Calculated properties

r2SCAN+SOC predicts that Ag3 Cu1 Mo2 Pd10 [Amm2, No. 38] (remark: doubtful: it includes the strain energy of another functional's geometry) has an enthalpy of mixing ΔH$_{mix}$ from the I4/mmm end members MoPd$_5$Ag$_2$ and MoPd$_5$Cu$_2$ of 13.99 meV/atom. HSE06 predicts that Ag1 Cu1 Mo1 Pd5 [Fmm2, No. 42] (remark: doubtful: it includes the strain energy of another functional's geometry) has an enthalpy of mixing ΔH$_{mix}$ from the I4/mmm end members MoPd$_5$Ag$_2$ and MoPd$_5$Cu$_2$ of 13.70 meV/atom.